Computed values

We ran HSE06 on r²SCAN geometries on an O atom (bonded to 2 In and 1 Ga at 1.88 to 2.09 Å) in reduced-density amorphous InGaZnO<sub>4</sub> (ρ = 5.53 g cm⁻³) (defect-free, quenched sample 6) (remark: such values missed their lab check; a learned potential made the glass) and found that its quadrupole coupling C_Q of ¹⁷O is 5.37 MHz.